Simulation summary

Q: What does PBEsol+SOC give for tetragonal SnSmO (space group P4/nmm) (on the lattice of LuSnO)?
A: The density of states within about 0.2 eV of the Fermi energy is 2.388 states/eV per atom, the largest local spin magnetic moment μ$_{spin}$ is 5.086 μB and the maximum magnitude of the site-projected orbital moment is 2.013 μB.

Q: What does r2SCAN give for orthorhombic PbSiGe$_{2}$ (space group Pmm2) (+1.5% biaxial strain in the (001) plane)?
A: The density of states within about 0.2 eV of the Fermi energy is 0.071 states/eV per atom, the strain energy E$_{s}$ is 3.575 meV atom⁻¹ and the avg. in-plane stress (+ = tension) is 1.447 GPa.

Q: What does PBEsol give for hexagonal ZrGe$_{2}$ (space group P6$_{2}$22)?
A: The density of states within about 0.2 eV of the Fermi energy is 0.398 states/eV per atom, the Hill-averaged shear modulus G$_{H}$ is 90.06 GPa, the Hill Young's modulus E$_{H}$ is 218.2 GPa, the elastic stiffness constant C$_{11}$ is 253.6 GPa, the elastic stiffness constant C$_{12}$ is 57.08 GPa and the elastic stiffness constant C$_{13}$ is 48.20 GPa.

Q: What does r²SCAN+SOC give for LuCuP2 (space group P4/nmm)?
A: The density of states within about 0.2 eV of the Fermi energy is 0.187 states/eV per atom.

Q: What does LDA give for tetragonal In$_{5}$CoY (space group P4/mmm)?
A: The density of states within about 0.2 eV of the Fermi energy is 0.327 states/eV per atom.

Task: estimate the r2SCAN result for ZrGa2-type Al$_{2}$Ti (+0.75% biaxial strain in the (100) plane).
Answer: density of states within about 0.2 eV of the Fermi energy 0.400 states/eV per atom, strain energy E$_{s}$ 1.304 meV atom⁻¹ and avg. in-plane stress (+ = tension) 1.746 GPa

Task: estimate the LDA result for tetragonal Ni$_{2}$HfSi$_{2}$ (space group I4/mmm) (+1.5% uniaxial strain along [100], other dimensions held).
Answer: density of states within about 0.2 eV of the Fermi energy 0.515 states/eV per atom

Q: What does LDA give for trigonal MoSnPtTe$_{6}$ (space group P3m1)?
A: The density of states within about 0.2 eV of the Fermi energy is 0.630 states/eV per atom.

Task: estimate the PBEsol result for cubic Bi$_{2}$SnHg (space group Fm$\bar{3}$m) (on the lattice of CdSnBi2).
Answer: density of states within about 0.2 eV of the Fermi energy 0.643 states/eV per atom and mean carrier speed at the Fermi energy 8.373 10⁵ m/s

Task: estimate the LDA result for orthorhombic CuAgNiCo (space group Pmm2) (-1% uniaxial strain along [001]).
Answer: density of states within about 0.2 eV of the Fermi energy 1.153 states/eV per atom, mean carrier speed at the Fermi energy 2.373 10⁵ m/s, spin polarization near E$_{F}$ -64.44 %, largest local spin magnetic moment μ$_{spin}$ 1.549 μB, magnetocrystalline anisotropy energy (positive for an easy axis) 0.071 meV atom⁻¹ and MAE per unit volume (positive for easy-axis anisotropy) 0.968 MJ/m³

Task: estimate the r2SCAN result for monoclinic Ti$_{2}$Ge$_{3}$ (space group C2/m).
Answer: density of states within about 0.2 eV of the Fermi energy 0.402 states/eV per atom

Q: What does HISS give for monoclinic LaZnSrBaTe$_{4}$ (space group P2/m)?
A: The density of states within about 0.2 eV of the Fermi energy is 0.473 states/eV per atom.

Task: estimate the HISS result for monoclinic BiSnAu$_{2}$In (space group C2/m).
Answer: density of states within about 0.2 eV of the Fermi energy 0.314 states/eV per atom

Q: What does HSE06 give for tetragonal Sn$_{2}$Cu$_{2}$U (space group P4/nmm)?
A: The density of states within about 0.2 eV of the Fermi energy is 0.292 states/eV per atom, the spin polarization near E$_{F}$ is 18.09 % and the largest local spin magnetic moment μ$_{spin}$ is 2.755 μB.

Task: estimate the r2SCAN result for tetragonal Nb$_{5}$Se$_{4}$ (space group I4/m) (+0.75% uniaxial strain along [100]).
Answer: density of states within about 0.2 eV of the Fermi energy 0.510 states/eV per atom, strain energy E$_{s}$ 0.244 meV atom⁻¹ and uniaxial normal stress (compression negative) 0.596 GPa

Q: What does LDA (VWN) give for Zr3PtNiAgAl3 (space group P-6)?
A: The density of states within about 0.2 eV of the Fermi energy is 0.635 states/eV per atom.

Q: What does PBEsol give for rhombohedral Pb$_{2}$CGe (space group R3m) (+1.5% uniaxial strain along [0001], other dimensions held)?
A: The density of states within about 0.2 eV of the Fermi energy is 0.278 states/eV per atom, the mean carrier speed at the Fermi energy is 5.638 10⁵ m/s, the strain energy E$_{s}$ is 1.567 meV atom⁻¹ and the uniaxial normal stress (compression negative) is 1.361 GPa.

Task: estimate the LDA result for HfCoGe2 (space group P4/nmm).
Answer: density of states within about 0.2 eV of the Fermi energy 0.522 states/eV per atom

Task: estimate the r²SCAN+SOC result for Ta2Pd3Au4 (space group C2/m).
Answer: density of states within about 0.2 eV of the Fermi energy 0.396 states/eV per atom

Task: estimate the vdW-DF2 result for Ga2STe2 (space group R-3m).
Answer: density of states within about 0.2 eV of the Fermi energy 0.586 states/eV per atom

Task: estimate the vdW-DF-cx result for Zr3TaC2N2 (space group R-3m) (+2% biaxial strain in the (0001) plane).
Answer: density of states within about 0.2 eV of the Fermi energy 0.310 states/eV per atom

Task: estimate the r2SCAN result for hexagonal InIr$_{2}$Y (space group P6$_{3}$/mmc) (+1.5% uniaxial strain along [1-100]) (remark: doubtful: the average over energy may be far from the value at the Fermi level itself, and can even change the other way).
Answer: density of states within about 0.2 eV of the Fermi energy 0.951 states/eV per atom

Q: What does HSE06 give for tetragonal Cu$_{2}$NiFe (space group I$\bar{4}$m2)?
A: The density of states within about 0.2 eV of the Fermi energy is 0.162 states/eV per atom, the spin polarization near E$_{F}$ is 35.94 % and the largest local spin magnetic moment μ$_{spin}$ is 3.484 μB.

Q: What does AM05 give for tetragonal In$_{5}$Ni$_{2}$Zr (space group I4/mmm) (+0.5% biaxial strain in the (001) plane)?
A: The density of states within about 0.2 eV of the Fermi energy is 0.377 states/eV per atom, the strain energy E$_{s}$ is 0.599 meV atom⁻¹ and the avg. in-plane stress (+ = tension) is 0.869 GPa.

Task: estimate the PBEsol result for orthorhombic Ta$_{3}$Hf$_{3}$Si$_{4}$ (space group Amm2).
Answer: density of states within about 0.2 eV of the Fermi energy 0.303 states/eV per atom

Q: What does LDA give for cubic CdO (space group Fm$\bar{3}$m) (+1% biaxial strain in the (001) plane)?
A: The density of states within about 0.2 eV of the Fermi energy is 0.219 states/eV per atom and the mean carrier speed at the Fermi energy is 2.277 10⁵ m/s.

Task: estimate the PBEsol result for orthorhombic ZnCo$_{3}$Y$_{4}$ (space group Pmm2) (+1% biaxial strain in the (010) plane).
Answer: density of states within about 0.2 eV of the Fermi energy 1.033 states/eV per atom, spin polarization near E$_{F}$ -23.28 %, largest local spin magnetic moment μ$_{spin}$ 0.764 μB, strain energy E$_{s}$ 0.910 meV atom⁻¹ and avg. in-plane stress (+ = tension) 0.787 GPa

Q: What does PBEsol give for monoclinic GaIn$_{3}$Te$_{3}$Se (space group Cm) (+1.5% uniaxial strain along [010], other dimensions held)?
A: The density of states within about 0.2 eV of the Fermi energy is 0.418 states/eV per atom, the strain energy E$_{s}$ is 1.221 meV atom⁻¹ and the uniaxial normal stress (compression negative) is 1.031 GPa.

Q: What does PBEsol give for rhombohedral Zr$_{2}$WHfC$_{4}$ (space group R$\bar{3}$m)?
A: The density of states within about 0.2 eV of the Fermi energy is 0.236 states/eV per atom.

Q: What does HSE06 give for Lu2AuCu (space group Pmc21)?
A: The density of states within about 0.2 eV of the Fermi energy is 0.573 states/eV per atom.

Q: What does HSE12 give for orthorhombic Al$_{3}$Rh$_{5}$ (space group Cmmm) (+1% biaxial strain in the (010) plane)?
A: The density of states within about 0.2 eV of the Fermi energy is 0.287 states/eV per atom, the strain energy E$_{s}$ is 3.373 meV atom⁻¹ and the avg. in-plane stress (+ = tension) is 3.904 GPa.

Task: estimate the HSE06 result for Pt2Mo-type Ni$_{2}$V (+3.6% biaxial strain in the (001) plane, other dimensions held).
Answer: density of states within about 0.2 eV of the Fermi energy 0.675 states/eV per atom, mean carrier speed at the Fermi energy 4.589 10⁵ m/s, strain energy E$_{s}$ 44.05 meV atom⁻¹ and avg. in-plane stress (+ = tension) 16.20 GPa